First-principles data

1. BaSrMgP2 in Cmc21: HSE06 theoretical smallest direct gap 2.01 eV
2. Sn₅SiO₃ in P2₁, #4: r²SCAN heat of formation -1.22 eV/atom
3. Nb3O5F4 in P1: r2SCAN+rVV10 (remark: the magnetic order is undecided) highest magnetic moment on any atom 0.05 Bohr magnetons, μ0M 0.02 T, magnitude of the spin polarisation P at the Fermi energy 8 %, E(lowest non-FM order) − E(FM) 0.0 meV per magnetic atom
4. NiRh₂ZrO₆ in R3, #146: r²SCAN bulk modulus B0 212 GPa